DFT results

## hafnium zirconium titanium nitride (HfZrTi3N5) in R3m, neutral vacant hafnium site, supercell of 40 atoms
r2SCAN results
average displacement of first-nearest-neighbor atoms away from the defect site: 0.084 Å
maximum displacement of a host atom from its unrelaxed position: 0.103 Å